Relaxed structures from a DFT study of these cases, among others:
- the reaction HF(g) → HF(surface, split or whole) on a rearranged form of amorphous Al2O3 with OH, after adsorbing 0.9 HF per nm²
- the removal of one surface atom as H2O(g) on a rearranged form of amorphous Al2O3 with OH, after adsorbing 0.9 HF per nm²
- the reaction HF(g) → HF(surface, split or whole) on a rearranged form of amorphous Al2O3 with OH, after adsorbing 1.8 HF per nm²
- the removal of one surface atom as H2O(g) on a rearranged form of amorphous Al2O3 with OH, after adsorbing 1.8 HF per nm²
- the reaction HF(g) → HF(surface, split or whole) on a rearranged form of amorphous Al2O3 with OH, after adsorbing 3.6 HF per nm²
- the removal of one surface atom as AlF3(g) on a rearranged form of amorphous Al2O3 with OH, after adsorbing 3.6 HF per nm²
- the removal of one surface atom as H2O(g) on a rearranged form of amorphous Al2O3 with OH, after adsorbing 3.6 HF per nm²
- the reaction HF(g) → HF(surface, split or whole) on a rearranged form of amorphous Al2O3 with OH, after adsorbing 5.4 HF per nm²

They can include metastable forms and reference structures, such as a clean host or a free molecule. Learned potentials proposed many of the starting structures, and made any amorphous part.

The surface at one coverage (Al36FH15O61), relaxed in r2SCAN+rVV10 with the first 52 atoms held:
113
Lattice="10.3634 0 0 -0.0736 10.699 0 0 0 31" pbc="T T F"
H 0.559 4.656 2
H 9.607 0.713 2.199
H 5.632 10.403 2.731
O 0.467 5.129 2.828
O 9.748 10.666 2.761
H 9.216 6.821 3.071
O 5.081 10.394 3.52
H 5.85 3.325 3.611
H 1.074 0.032 3.696
O 8.667 6.339 3.703
O 9.895 2.857 3.856
O 7.309 9.059 3.923
O 7.394 1.112 4.008
O 5.21 2.731 4.013
O 2.407 3.369 4.13
Al 9.449 4.684 4.081
Al 1.776 5.05 4.104
O 2.843 6.349 4.106
Al 8.641 10.293 4.097
O 1.708 0.529 4.281
Al 1.059 2.227 4.485
Al 5.694 1.061 4.626
O 7.882 4.029 4.639
O 9.609 8.793 4.656
Al 8.473 2.212 4.85
Al 5.698 9.097 4.78
Al 8.071 7.672 4.858
O 3.776 9.044 5.201
Al 3.864 3.176 5.336
O 0.419 4.942 5.326
O 9.387 0.712 5.424
Al 3.141 7.388 5.432
O 4.031 1.361 5.509
O 6.329 7.542 5.528
Al 2.936 10.63 5.5
O 5.972 10.427 5.972
Al 6.879 4.149 6.114
O 0.801 2.328 6.245
O 5.134 4.168 6.174
Al 10.305 8.272 6.16
O 1.593 7.613 6.329
O 9.011 7.104 6.36
O 7.605 2.534 6.503
O 2.728 4.054 6.619
Al 0.226 0.58 6.739
O 4.096 6.629 6.674
Al 0.954 4.024 6.781
O 1.936 10.629 6.955
O 7.274 5.504 7.122
Al 5.875 6.843 7.183
O 9.971 9.604 7.252
Al 4.009 4.947 7.604
Al 6.017 10.051 7.672
Al 8.949 5.975 7.772
O 10.004 4.468 7.881
Al 1.751 7.211 8.044
Al 8.024 1.785 8.053
O 6.198 8.348 8.228
O 7.613 0.027 8.276
O 9.816 1.318 8.257
H 5.154 2.883 8.381
O 4.223 3.168 8.404
O 2.448 5.699 8.545
O 0.051 7.071 8.52
Al 2.747 10.345 8.478
O 4.54 10.51 8.594
O 5.201 5.771 8.667
Al 9.101 9.943 8.77
O 2.451 8.629 8.877
O 6.938 2.566 9.115
O 2.29 1.033 9.402
O 1.457 3.313 9.527
Al 10.214 4.295 9.677
O 8.682 5.603 9.677
O 8.563 8.493 9.704
Al 0.584 1.636 9.836
Al 3.216 2.676 9.793
Al 6.809 8.376 9.938
O 10.069 10.618 10.207
Al 2.317 5.335 10.281
Al 9.893 7.085 10.282
Al 4.729 0.006 10.412
Al 4.946 5.671 10.408
O 9.629 2.798 10.523
Al 6.164 2.754 10.629
O 4.667 1.755 10.679
O 3.621 4.257 10.679
O 0.629 5.567 10.698
Al 2.673 8.31 10.651
O 6.315 6.941 10.824
O 6.257 9.941 10.768
O 3.392 6.729 10.855
H 0.56 9.146 10.855
O 6.219 4.477 11.047
O 0.875 8.232 11.014
Al 7.589 5.668 11.132
O 3.396 9.784 11.131
H 9.581 10.442 11.06
O 1.43 1.504 11.703
H 1.998 0.72 11.798
O 7.255 1.865 11.805
O 8.845 6.914 11.835
Al 8.763 2.754 12.031
Al 7.095 0.106 12.152
H 8.616 7.757 12.243
O 8.613 10.09 12.347
O 8.439 4.484 12.369
H 0.86 1.638 12.499
H 9.189 4.992 12.708
H 9.102 10.427 13.105
O 9.761 2.032 13.271
F 6.029 10.652 13.471
H 9.709 2.293 14.191

The surface at one coverage (Al36F2H16O61), relaxed in r2SCAN+rVV10 with the first 52 atoms held:
115
Lattice="10.3634 0 0 -0.0736 10.699 0 0 0 31" pbc="T T F"
H 0.559 4.656 2
H 9.607 0.713 2.199
H 5.632 10.403 2.731
O 0.467 5.129 2.828
O 9.748 10.666 2.761
H 9.216 6.821 3.071
O 5.081 10.394 3.52
H 5.85 3.325 3.611
H 1.074 0.032 3.696
O 8.667 6.339 3.703
O 9.895 2.857 3.856
O 7.309 9.059 3.923
O 7.394 1.112 4.008
O 5.21 2.731 4.013
O 2.407 3.369 4.13
Al 9.449 4.684 4.081
Al 1.776 5.05 4.104
O 2.843 6.349 4.106
Al 8.641 10.293 4.097
O 1.708 0.529 4.281
Al 1.059 2.227 4.485
Al 5.694 1.061 4.626
O 7.882 4.029 4.639
O 9.609 8.793 4.656
Al 8.473 2.212 4.85
Al 5.698 9.097 4.78
Al 8.071 7.672 4.858
O 3.776 9.044 5.201
Al 3.864 3.176 5.336
O 0.419 4.942 5.326
O 9.387 0.712 5.424
Al 3.141 7.388 5.432
O 4.031 1.361 5.509
O 6.329 7.542 5.528
Al 2.936 10.63 5.5
O 5.972 10.427 5.972
Al 6.879 4.149 6.114
O 0.801 2.328 6.245
O 5.134 4.168 6.174
Al 10.305 8.272 6.16
O 1.593 7.613 6.329
O 9.011 7.104 6.36
O 7.605 2.534 6.503
O 2.728 4.054 6.619
Al 0.226 0.58 6.739
O 4.096 6.629 6.674
Al 0.954 4.024 6.781
O 1.936 10.629 6.955
O 7.274 5.504 7.122
Al 5.875 6.843 7.183
O 9.971 9.604 7.252
Al 4.009 4.947 7.604
Al 6.017 10.044 7.665
Al 8.944 5.973 7.762
O 10.002 4.479 7.878
Al 8.03 1.782 8.049
Al 1.747 7.236 8.065
O 9.81 1.337 8.247
O 6.204 8.341 8.222
O 7.611 0.024 8.277
H 5.175 2.914 8.385
O 4.241 3.188 8.4
O 2.446 5.713 8.532
O 0.041 7.086 8.528
Al 2.711 10.326 8.506
O 4.519 10.486 8.56
O 5.208 5.772 8.664
Al 9.101 9.936 8.773
O 2.36 8.636 8.989
O 6.961 2.574 9.122
O 2.314 1.08 9.361
O 1.466 3.347 9.515
Al 10.212 4.298 9.672
O 8.669 5.612 9.673
O 8.554 8.489 9.722
Al 0.603 1.646 9.813
Al 3.224 2.69 9.776
Al 6.797 8.36 9.929
O 10.111 10.639 10.122
Al 2.305 5.33 10.257
Al 9.844 7.089 10.258
Al 4.731 0.034 10.353
Al 4.94 5.662 10.398
O 9.639 2.801 10.502
Al 6.184 2.745 10.632
O 4.684 1.77 10.655
O 3.617 4.264 10.677
O 0.617 5.575 10.694
O 6.23 9.923 10.729
O 3.398 6.726 10.839
O 6.318 6.931 10.842
Al 2.637 8.335 10.811
H 0.002 10.018 10.819
O 6.212 4.465 11.055
Al 7.59 5.639 11.138
O 0.801 8.219 11.128
O 3.37 9.88 11.086
H 2.035 0.734 11.73
O 1.441 1.502 11.658
O 7.264 1.81 11.81
O 8.837 6.903 11.862
Al 8.788 2.692 12.013
H 0.663 8.055 12.07
Al 7.004 0.069 12.15
H 8.516 7.734 12.229
O 8.442 4.432 12.345
H 0.828 1.589 12.44
F 8.353 9.982 12.583
H 9.178 4.911 12.746
O 2.802 8.228 12.969
H 3.337 7.436 13.095
H 3.404 8.983 13.071
O 9.812 2.007 13.236
F 5.75 10.629 13.32
H 9.499 1.318 13.824

The surface at one coverage (Al36F2H16O61), relaxed in r2SCAN+rVV10 with the first 52 atoms held:
115
Lattice="10.3634 0 0 -0.0736 10.699 0 0 0 31" pbc="T T F"
H 0.559 4.656 2
H 9.607 0.713 2.199
H 5.632 10.403 2.731
O 0.467 5.129 2.828
O 9.748 10.666 2.761
H 9.216 6.821 3.071
O 5.081 10.394 3.52
H 5.85 3.325 3.611
H 1.074 0.032 3.696
O 8.667 6.339 3.703
O 9.895 2.857 3.856
O 7.309 9.059 3.923
O 7.394 1.112 4.008
O 5.21 2.731 4.013
O 2.407 3.369 4.13
Al 9.449 4.684 4.081
Al 1.776 5.05 4.104
O 2.843 6.349 4.106
Al 8.641 10.293 4.097
O 1.708 0.529 4.281
Al 1.059 2.227 4.485
Al 5.694 1.061 4.626
O 7.882 4.029 4.639
O 9.609 8.793 4.656
Al 8.473 2.212 4.85
Al 5.698 9.097 4.78
Al 8.071 7.672 4.858
O 3.776 9.044 5.201
Al 3.864 3.176 5.336
O 0.419 4.942 5.326
O 9.387 0.712 5.424
Al 3.141 7.388 5.432
O 4.031 1.361 5.509
O 6.329 7.542 5.528
Al 2.936 10.63 5.5
O 5.972 10.427 5.972
Al 6.879 4.149 6.114
O 0.801 2.328 6.245
O 5.134 4.168 6.174
Al 10.305 8.272 6.16
O 1.593 7.613 6.329
O 9.011 7.104 6.36
O 7.605 2.534 6.503
O 2.728 4.054 6.619
Al 0.226 0.58 6.739
O 4.096 6.629 6.674
Al 0.954 4.024 6.781
O 1.936 10.629 6.955
O 7.274 5.504 7.122
Al 5.875 6.843 7.183
O 9.971 9.604 7.252
Al 4.009 4.947 7.604
Al 5.966 10.061 7.714
Al 8.955 5.981 7.765
O 10.01 4.489 7.877
Al 8.021 1.767 8.04
Al 1.744 7.22 8.052
O 9.806 1.367 8.229
O 6.169 8.323 8.21
O 7.606 0.015 8.257
H 5.085 2.868 8.364
O 4.219 3.288 8.504
O 0.044 7.072 8.527
Al 2.744 10.374 8.525
O 2.511 5.738 8.566
O 5.287 5.749 8.631
O 4.517 10.492 8.685
Al 9.059 9.884 8.758
H 5.982 5.141 8.915
O 2.339 8.651 8.925
O 6.922 2.585 9.067
O 2.264 1.112 9.353
O 1.456 3.375 9.541
Al 10.202 4.302 9.673
O 8.628 5.6 9.661
O 8.52 8.429 9.682
Al 0.562 1.641 9.779
Al 3.189 2.713 9.855
Al 6.749 8.29 9.928
O 10.043 10.631 10.103
Al 2.286 5.354 10.291
Al 9.802 7.078 10.259
O 9.624 2.798 10.485
Al 6.147 2.722 10.584
O 4.623 1.793 10.652
O 0.58 5.59 10.68
Al 2.55 8.346 10.683
O 6.257 9.85 10.665
Al 4.624 10.697 10.692
H 10.281 10.027 10.819
O 3.521 4.27 10.863
O 6.266 6.897 10.88
O 6.199 4.427 11.003
O 3.264 6.778 10.951
O 0.764 8.221 11.146
O 3.174 9.866 11.135
Al 7.546 5.634 11.152
Al 4.772 5.645 11.292
H 1.995 0.594 11.667
O 1.422 1.394 11.663
O 7.271 1.8 11.739
O 8.806 6.897 11.856
Al 8.754 2.707 11.977
Al 6.99 0.051 12.068
H 0.634 7.97 12.069
H 8.474 7.721 12.243
O 8.42 4.425 12.347
H 0.89 1.46 12.474
O 5.324 0.132 12.641
H 9.132 4.923 12.768
O 8.221 9.866 12.75
F 4.87 5.743 12.968
H 4.978 0.871 13.144
F 9.668 1.979 13.194
H 8.764 10.256 13.437

The surface at one coverage (Al36F4H18O61), relaxed in r2SCAN+rVV10 with the first 52 atoms held:
119
Lattice="10.3634 0 0 -0.0736 10.699 0 0 0 31" pbc="T T F"
H 0.559 4.656 2
H 9.607 0.713 2.199
H 5.632 10.403 2.731
O 0.467 5.129 2.828
O 9.748 10.666 2.761
H 9.216 6.821 3.071
O 5.081 10.394 3.52
H 5.85 3.325 3.611
H 1.074 0.032 3.696
O 8.667 6.339 3.703
O 9.895 2.857 3.856
O 7.309 9.059 3.923
O 7.394 1.112 4.008
O 5.21 2.731 4.013
O 2.407 3.369 4.13
Al 9.449 4.684 4.081
Al 1.776 5.05 4.104
O 2.843 6.349 4.106
Al 8.641 10.293 4.097
O 1.708 0.529 4.281
Al 1.059 2.227 4.485
Al 5.694 1.061 4.626
O 7.882 4.029 4.639
O 9.609 8.793 4.656
Al 8.473 2.212 4.85
Al 5.698 9.097 4.78
Al 8.071 7.672 4.858
O 3.776 9.044 5.201
Al 3.864 3.176 5.336
O 0.419 4.942 5.326
O 9.387 0.712 5.424
Al 3.141 7.388 5.432
O 4.031 1.361 5.509
O 6.329 7.542 5.528
Al 2.936 10.63 5.5
O 5.972 10.427 5.972
Al 6.879 4.149 6.114
O 0.801 2.328 6.245
O 5.134 4.168 6.174
Al 10.305 8.272 6.16
O 1.593 7.613 6.329
O 9.011 7.104 6.36
O 7.605 2.534 6.503
O 2.728 4.054 6.619
Al 0.226 0.58 6.739
O 4.096 6.629 6.674
Al 0.954 4.024 6.781
O 1.936 10.629 6.955
O 7.274 5.504 7.122
Al 5.875 6.843 7.183
O 9.971 9.604 7.252
Al 4.009 4.947 7.604
Al 6.006 10.045 7.673
Al 8.96 5.988 7.78
O 9.998 4.484 7.889
Al 8.023 1.795 8.059
Al 1.747 7.24 8.069
O 9.803 1.356 8.225
O 6.184 8.326 8.223
O 7.6 0.036 8.286
H 5.137 2.9 8.399
O 4.24 3.269 8.471
O 2.486 5.713 8.493
O 0.034 7.081 8.511
Al 2.697 10.342 8.544
O 4.515 10.51 8.555
O 5.295 5.721 8.683
H 6.045 5.127 8.845
Al 9.089 9.925 8.769
O 2.316 8.646 8.979
O 6.948 2.636 9.107
O 2.291 1.162 9.29
O 1.467 3.417 9.561
Al 10.167 4.327 9.702
O 8.625 5.615 9.715
O 8.544 8.473 9.703
Al 0.593 1.665 9.766
Al 3.211 2.723 9.833
Al 6.786 8.339 9.946
O 10.11 10.647 10.095
Al 2.276 5.315 10.212
Al 9.841 7.1 10.245
Al 4.726 0.052 10.358
O 9.625 2.772 10.452
O 4.684 1.794 10.648
Al 6.195 2.755 10.648
O 0.604 5.626 10.652
O 3.308 6.759 10.73
O 6.2 9.902 10.705
O 3.558 4.275 10.8
Al 2.599 8.37 10.834
H -0.003 10.029 10.797
O 6.302 6.931 10.853
O 3.235 9.993 10.945
Al 4.793 5.69 11.046
O 6.205 4.46 11.108
O 0.764 8.257 11.152
Al 7.577 5.668 11.328
H 2.089 0.646 11.598
O 1.493 1.431 11.623
O 7.269 1.779 11.791
F 8.891 6.938 11.795
Al 8.819 2.619 11.974
H 0.574 8.138 12.091
Al 6.947 0.04 12.16
O 8.585 4.345 12.302
H 0.966 1.458 12.442
F 8.287 9.976 12.598
F 4.633 5.979 12.808
O 3.065 8.258 12.835
H 3.571 7.427 12.966
H 3.679 8.992 13.01
F 9.76 1.936 13.182
H 8.612 4.66 13.21
O 5.48 10.568 13.176
H 6.078 6.084 13.325
O 7.073 6.13 13.309
H 7.3 7.06 13.429
H 5.337 0.52 13.843

The surface at one coverage (Al36F4H18O61), relaxed in r2SCAN+rVV10 with the first 52 atoms held:
119
Lattice="10.3634 0 0 -0.0736 10.699 0 0 0 31" pbc="T T F"
H 0.559 4.656 2
H 9.607 0.713 2.199
H 5.632 10.403 2.731
O 0.467 5.129 2.828
O 9.748 10.666 2.761
H 9.216 6.821 3.071
O 5.081 10.394 3.52
H 5.85 3.325 3.611
H 1.074 0.032 3.696
O 8.667 6.339 3.703
O 9.895 2.857 3.856
O 7.309 9.059 3.923
O 7.394 1.112 4.008
O 5.21 2.731 4.013
O 2.407 3.369 4.13
Al 9.449 4.684 4.081
Al 1.776 5.05 4.104
O 2.843 6.349 4.106
Al 8.641 10.293 4.097
O 1.708 0.529 4.281
Al 1.059 2.227 4.485
Al 5.694 1.061 4.626
O 7.882 4.029 4.639
O 9.609 8.793 4.656
Al 8.473 2.212 4.85
Al 5.698 9.097 4.78
Al 8.071 7.672 4.858
O 3.776 9.044 5.201
Al 3.864 3.176 5.336
O 0.419 4.942 5.326
O 9.387 0.712 5.424
Al 3.141 7.388 5.432
O 4.031 1.361 5.509
O 6.329 7.542 5.528
Al 2.936 10.63 5.5
O 5.972 10.427 5.972
Al 6.879 4.149 6.114
O 0.801 2.328 6.245
O 5.134 4.168 6.174
Al 10.305 8.272 6.16
O 1.593 7.613 6.329
O 9.011 7.104 6.36
O 7.605 2.534 6.503
O 2.728 4.054 6.619
Al 0.226 0.58 6.739
O 4.096 6.629 6.674
Al 0.954 4.024 6.781
O 1.936 10.629 6.955
O 7.274 5.504 7.122
Al 5.875 6.843 7.183
O 9.971 9.604 7.252
Al 4.009 4.947 7.604
Al 5.936 10.109 7.701
Al 8.947 5.975 7.757
O 9.975 4.48 7.859
Al 8.013 1.79 8.03
Al 1.756 7.188 8.061
O 9.764 1.294 8.234
O 6.176 8.372 8.167
O 7.564 0.061 8.301
O 4.156 3.313 8.543
O 0.057 7.035 8.526
Al 2.754 10.353 8.526
H 5.074 2.989 8.641
O 2.556 5.73 8.645
O 5.302 5.765 8.619
Al 9.088 9.975 8.743
O 4.514 10.552 8.673
H 5.991 5.148 8.894
O 2.357 8.626 8.938
O 6.921 2.788 8.955
O 2.167 1.015 9.385
O 1.323 3.275 9.419
O 8.594 8.486 9.636
Al 10.141 4.258 9.673
O 8.582 5.604 9.66
Al 0.473 1.616 9.814
Al 3.027 2.608 9.76
Al 6.848 8.464 9.824
H 6.861 2.603 9.897
O 10.051 10.614 10.141
Al 9.806 7.056 10.252
Al 2.338 5.322 10.372
O 9.465 2.749 10.457
O 4.439 1.849 10.689
O 0.597 5.542 10.658
Al 2.558 8.379 10.695
O 6.305 9.925 10.683
Al 4.766 0.113 10.779
O 6.392 7.13 10.812
H 0.009 9.974 10.788
O 3.287 4.004 11.019
O 3.276 6.783 11.046
Al 7.509 5.689 11.169
O 0.789 8.206 11.156
O 3.338 9.797 11.161
O 5.802 4.879 11.426
F 6.818 2.537 11.597
Al 4.897 3.334 11.634
Al 4.949 6.445 11.578
O 1.266 1.572 11.683
O 8.822 6.896 11.834
H 1.929 0.906 11.918
Al 8.571 2.642 11.995
H 0.649 7.942 12.075
O 8.291 4.434 12.268
H 8.45 7.686 12.286
Al 6.897 10.312 12.325
O 8.309 0.804 12.425
H 0.819 1.973 12.463
O 5.405 0.312 12.642
H 9.05 4.846 12.699
H 9.036 0.513 12.985
H 5.18 1.132 13.114
F 5.048 7.031 13.149
F 9.839 2.612 13.191
O 7.501 8.923 13.152
F 4.752 2.879 13.255
H 6.823 8.313 13.471

The surface at one coverage (Al36F6H20O61), relaxed in r2SCAN+rVV10 with the first 52 atoms held:
123
Lattice="10.3634 0 0 -0.0736 10.699 0 0 0 31" pbc="T T F"
H 0.559 4.656 2
H 9.607 0.713 2.199
H 5.632 10.403 2.731
O 0.467 5.129 2.828
O 9.748 10.666 2.761
H 9.216 6.821 3.071
O 5.081 10.394 3.52
H 5.85 3.325 3.611
H 1.074 0.032 3.696
O 8.667 6.339 3.703
O 9.895 2.857 3.856
O 7.309 9.059 3.923
O 7.394 1.112 4.008
O 5.21 2.731 4.013
O 2.407 3.369 4.13
Al 9.449 4.684 4.081
Al 1.776 5.05 4.104
O 2.843 6.349 4.106
Al 8.641 10.293 4.097
O 1.708 0.529 4.281
Al 1.059 2.227 4.485
Al 5.694 1.061 4.626
O 7.882 4.029 4.639
O 9.609 8.793 4.656
Al 8.473 2.212 4.85
Al 5.698 9.097 4.78
Al 8.071 7.672 4.858
O 3.776 9.044 5.201
Al 3.864 3.176 5.336
O 0.419 4.942 5.326
O 9.387 0.712 5.424
Al 3.141 7.388 5.432
O 4.031 1.361 5.509
O 6.329 7.542 5.528
Al 2.936 10.63 5.5
O 5.972 10.427 5.972
Al 6.879 4.149 6.114
O 0.801 2.328 6.245
O 5.134 4.168 6.174
Al 10.305 8.272 6.16
O 1.593 7.613 6.329
O 9.011 7.104 6.36
O 7.605 2.534 6.503
O 2.728 4.054 6.619
Al 0.226 0.58 6.739
O 4.096 6.629 6.674
Al 0.954 4.024 6.781
O 1.936 10.629 6.955
O 7.274 5.504 7.122
Al 5.875 6.843 7.183
O 9.971 9.604 7.252
Al 4.009 4.947 7.604
Al 8.97 6.018 7.738
Al 5.922 10.086 7.686
Al 8.055 1.766 8.018
O 10.028 4.496 7.981
Al 1.826 7.189 8.027
O 7.561 0.073 8.212
O 6.272 8.376 8.165
O 9.763 1.214 8.271
O 0.127 7.146 8.468
O 2.449 5.604 8.564
O 5.21 5.921 8.647
Al 2.578 10.353 8.639
O 4.453 10.552 8.608
O 4.498 3.492 8.743
Al 9.152 10.041 8.735
O 2.561 8.499 8.915
O 2.12 1.456 9.071
O 7.442 2.648 9.421
O 8.575 5.966 9.544
Al 3.364 2.499 9.609
O 0.481 10.223 9.562
Al 6.901 8.478 9.845
O 8.669 8.647 9.755
Al 0.491 1.335 9.878
Al 9.711 4.51 9.878
Al 5.812 3.084 9.979
Al 9.91 7.249 10.165
O 10.114 2.863 10.284
Al 2.204 5.359 10.281
Al 5.092 6.066 10.347
H 0.636 9.602 10.299
O 4.704 1.739 10.49
F 4.639 8.687 10.48
O 6.486 10.092 10.54
O 0.538 5.62 10.619
O 2.885 10.234 10.627
Al 4.737 10.634 10.56
H 7.26 10.696 10.565
O 2.621 3.703 10.718
Al 2.891 8.31 10.708
O 8.846 0.69 10.754
O 6.478 7.074 10.803
O 3.417 6.507 10.907
O 5.762 4.542 11.043
Al 8.512 2.492 11.128
O 1.024 8.186 11.061
H 2.349 0.103 11.155
O 8.447 4.289 11.35
Al 7.73 5.899 11.277
H 9.102 0.193 11.539
F 1.149 1.058 11.551
H 2.451 3.401 11.681
O 6.792 2.377 11.914
O 9.047 7.037 11.854
H 0.829 8.23 12.004
H 6.374 1.579 12.265
F 4.716 10.581 12.361
H 9.598 6.557 12.48
O 3.197 8.586 12.646
H 3.824 9.376 12.72
Al 6.387 3.975 12.805
O 9.261 2.2 12.919
F 6.928 5.678 12.926
H 2.333 1.98 13.003
H 10.189 2.458 12.992
O 2.38 2.936 13.127
H 3.635 7.834 13.059
H 3.288 3.145 13.434
F 4.859 3.797 13.519
H 8.707 2.741 13.551
F 7.463 3.529 14.094

The surface at one coverage (Al36F8H22O61), relaxed in r2SCAN+rVV10 with the first 52 atoms held:
127
Lattice="10.3634 0 0 -0.0736 10.699 0 0 0 31" pbc="T T F"
H 0.559 4.656 2
H 9.607 0.713 2.199
H 5.632 10.403 2.731
O 0.467 5.129 2.828
O 9.748 10.666 2.761
H 9.216 6.821 3.071
O 5.081 10.394 3.52
H 5.85 3.325 3.611
H 1.074 0.032 3.696
O 8.667 6.339 3.703
O 9.895 2.857 3.856
O 7.309 9.059 3.923
O 7.394 1.112 4.008
O 5.21 2.731 4.013
O 2.407 3.369 4.13
Al 9.449 4.684 4.081
Al 1.776 5.05 4.104
O 2.843 6.349 4.106
Al 8.641 10.293 4.097
O 1.708 0.529 4.281
Al 1.059 2.227 4.485
Al 5.694 1.061 4.626
O 7.882 4.029 4.639
O 9.609 8.793 4.656
Al 8.473 2.212 4.85
Al 5.698 9.097 4.78
Al 8.071 7.672 4.858
O 3.776 9.044 5.201
Al 3.864 3.176 5.336
O 0.419 4.942 5.326
O 9.387 0.712 5.424
Al 3.141 7.388 5.432
O 4.031 1.361 5.509
O 6.329 7.542 5.528
Al 2.936 10.63 5.5
O 5.972 10.427 5.972
Al 6.879 4.149 6.114
O 0.801 2.328 6.245
O 5.134 4.168 6.174
Al 10.305 8.272 6.16
O 1.593 7.613 6.329
O 9.011 7.104 6.36
O 7.605 2.534 6.503
O 2.728 4.054 6.619
Al 0.226 0.58 6.739
O 4.096 6.629 6.674
Al 0.954 4.024 6.781
O 1.936 10.629 6.955
O 7.274 5.504 7.122
Al 5.875 6.843 7.183
O 9.971 9.604 7.252
Al 4.009 4.947 7.604
Al 5.965 10.077 7.702
Al 8.959 5.989 7.757
O 9.985 4.497 7.858
Al 8 1.75 8.031
Al 1.775 7.211 8.046
O 9.774 1.294 8.245
O 6.171 8.328 8.173
O 7.59 0.006 8.273
H 4.949 2.874 8.419
O 0.077 7.062 8.495
Al 2.765 10.371 8.506
O 4.133 3.361 8.625
O 5.296 5.785 8.605
O 2.58 5.766 8.655
O 4.537 10.526 8.683
Al 9.099 9.974 8.789
H 5.966 5.179 8.933
O 2.405 8.645 8.898
O 6.84 2.549 8.994
O 2.189 0.998 9.416
O 1.364 3.273 9.379
O 8.602 5.674 9.645
O 8.568 8.461 9.642
Al 10.222 4.279 9.652
Al 6.833 8.261 9.814
Al 0.48 1.653 9.85
Al 3.034 2.587 9.864
O 10.008 0.03 10.242
Al 9.865 7.102 10.238
Al 2.346 5.475 10.383
Al 6.155 2.67 10.531
O 9.506 2.861 10.502
O 4.59 1.826 10.611
O 0.613 5.589 10.617
O 6.2 9.71 10.622
Al 4.774 0.048 10.719
F 6.303 4.425 10.736
Al 2.475 8.441 10.664
O 6.314 6.981 10.95
O 0.759 8.229 11.033
O 3.142 4.055 11.058
Al 7.593 5.705 11.142
O 3.247 6.897 11.089
H 10.015 10.309 11.115
O 3.335 9.802 11.171
H 6.671 9.743 11.493
O 1.396 1.85 11.654
H 3.799 4.193 11.76
O 8.843 6.934 11.809
O 7.157 2.145 11.85
Al 4.813 6.875 11.948
H 0.404 8.65 11.863
H 0.998 2.555 12.232
Al 8.838 2.867 12.173
H 1.784 1.186 12.292
H 8.605 7.713 12.321
O 8.153 4.564 12.426
F 5.396 0.355 12.476
H 2.755 10.322 12.631
F 4.875 5.367 12.686
F 7.58 10.007 12.766
H 8.834 5.032 12.931
O 10.275 9.707 12.916
F 10.296 3.403 12.974
Al 7.013 0.888 13.113
F 4.869 8.116 13.06
H 9.456 10.043 13.299
H 0.702 10.14 13.331
O 2.325 0.065 13.36
F 8.786 1.483 13.363
H 2.963 0.024 14.127
H 4.489 9.466 14.579
F 6.498 1.14 14.679
H 4.961 0.142 15.12
O 4.149 10.211 15.095
